{"compound": "CaMn₄Si₄Zr", "space_group": "#123", "method": "r2SCAN", "imaginary part of the interband dielectric function at 3 eV": 13, "imaginary part of the interband dielectric function at 5 eV": 7.9}
{"compound": "Bi₂₅FeO₃₉", "space_group": "#1", "method": "r2SCAN+U", "net magnetization [Bohr magnetons per atom]": 0.08}
{"compound": "C10H8O6Zn", "space_group": "C2/c", "method": "r2SCAN+rVV10", "C44 [GPa]": 7.4, "C55 [GPa]": 17.0, "C66 [GPa]": 5.1, "C15 [GPa]": 1.9, "C25 [GPa]": -5.7, "C35 [GPa]": 4.6}
{"compound": "F₈HgNa₂Y", "space_group": "#2", "method": "r2SCAN", "largest local spin moment inside an integration sphere [μB]": 0.32}
{"compound": "CuZnF4", "space_group": "I-4", "method": "HSE06", "max abs(m) in Cu atomic spheres [μB]": 0.80}
{"compound": "Br₈CaCs₃K₃", "space_group": "#166", "method": "r2SCAN+rVV10", "average Bader volume of Cs [Å3]": 39.4, "average Bader volume of K [Å3]": 22.3, "average Bader volume of Ca [Å3]": 14.0, "average Bader volume of Br [Å3]": 45.3}
{"compound": "BaO₆PtSr₂", "space_group": "#14", "method": "r2SCAN", "net magnetization [Bohr magnetons per atom]": 0.20}
{"compound": "RbSb2(PO4)(SO4)2", "space_group": "P-1", "method": "r2SCAN", "NN S–O separation [Å]": 1.45, "NN P–O separation [Å]": 1.52, "NN Sb–O separation [Å]": 2.02, "NN Rb–O separation [Å]": 2.89}
{"compound": "C5H5CoN7O2", "space_group": "P21/c", "method": "r2SCAN+rVV10", "saturation magnetisation μ_0M_s [T]": 0.17}
{"compound": "La2SeF4", "space_group": "R-3m", "method": "r2SCAN shifted to the HSE06 gap", "long-wavelength refractive index": 2.00, "electronic part of the relative permittivity (εel)": 3.98, "real refractive index (589 nm)": 2.05, "long-wavelength Δn": 0.010, "optical birefringence at 589 nm": 0.008, "Abbe number (νd)": 24}
{"compound": "AgZr₈", "space_group": "#139", "method": "r2SCAN", "computed Eg [eV]": 0.00}
{"compound": "K₂SSe₂Zr", "space_group": "#15", "method": "r2SCAN+rVV10", "E_form [eV per atom]": -1.60}